Task: estimate the PET-OMat-S (machine-learned potential) result for ordered ZnZr<sub>0.5</sub>Ti<sub>0.5</sub>O<sub>3</sub> in C2/m, No. 12 (-1% equibiaxial strain in (001)).
Answer: cell volume per atom 12.7 Å^3/atom